Calculated properties

Within HSE, oxygen adatom on a free-standing trigonal-prismatic (2H) WSe$_{2}$ monolayer (remark: the same atoms are lower as another defect; such sites, shapes and spins missed their lab check) is found to have a vertical height of O above the outermost atomic layer of the monolayer, charge state -1 of 1.46 angstrom and a Bader charge of the O atom in charge state -1 of -1.03 e.